Simulation summary

r²SCAN+rVV10 predicts that NaBiS₂ (I4₁/amd) has a cell volume per atom of 23.0 A^3/atom.
r²SCANh gives Sr₁₆W₇PoO₄₀ (P1) a cell volume per atom of 13.9 A^3/atom.